Simulation summary

isolated slab with 8 metal-atom layers built from bulk ferroelectric Pca21 HfO2 in the (011) orientation, polar axis c, with 1 NH3 taken up on each face per 37 Å² cell by r²SCAN+rVV10 (remark: not checked against measurements; it may have no barrier to the lower form; only metastable) -> deviation of the cation interplanar spacing d_1,2 from its bulk value (planes indexed from the surface with positive polarization charge) -19.0 %, deviation of the cation interplanar spacing d_2,3 from its bulk value (planes indexed from the surface with positive polarization charge) 10.9 %, deviation of the cation interplanar spacing d_3,4 from its bulk value (planes indexed from the surface with positive polarization charge) -3.3 %, deviation of the cation interplanar spacing d_4,5 from its bulk value (planes indexed from the surface with positive polarization charge) 5.1 %, deviation of the cation interplanar spacing d_5,6 from its bulk value (planes indexed from the surface with positive polarization charge) -4.4 %, deviation of the cation interplanar spacing d_6,7 from its bulk value (planes indexed from the surface with positive polarization charge) 7.2 %
slab model of the monoclinic Hf0.5Zr0.5O2 (010) surface (P21/c, free-standing, 6 cation layers), Hf and Zr in alternate planes, bare by r²SCAN+rVV10 (remark: this method missed its lab check) -> Δd_1,2/d_bulk (cation layers counted from the surface, average of both surfaces) -8.1 %, Δd_2,3/d_bulk (cation layers counted from the surface, average of both surfaces) 1.9 %, Δd_3,4/d_bulk (cation layers counted from the surface, average of both surfaces) -0.7 %
free-standing ZrO2 slab (parent phase: tetragonal P42/nmc, orientation: (110), cation layers: 8), indexed on a 3.6 × 3.6 × 5.2 Å cell, with 2 H2O taken up on each face per 26 Å² cell by r²SCAN+rVV10 (remark: not checked against measurements) -> Δd_1,2/d_bulk (cation layers counted from the surface, average of both surfaces) 0.0 %, Δd_2,3/d_bulk (cation layers counted from the surface, average of both surfaces) -0.1 %, Δd_3,4/d_bulk (cation layers counted from the surface, average of both surfaces) 0.1 %, Δd_4,5/d_bulk (cation layers counted from the surface, average of both surfaces) 0.0 %
a free-standing (001) film of 6 cation layers cut from brookite (Pbca) TiO2, indexed on a 9.2 × 5.4 × 5.1 Å cell, at +2% biaxial strain, bare by r²SCAN+rVV10 (remark: this method missed its lab check) -> Δd_1,2/d_bulk (cation layers counted from the surface, average of both surfaces) 10.9 %, Δd_2,3/d_bulk (cation layers counted from the surface, average of both surfaces) -0.4 %, Δd_3,4/d_bulk (cation layers counted from the surface, average of both surfaces) -0.6 %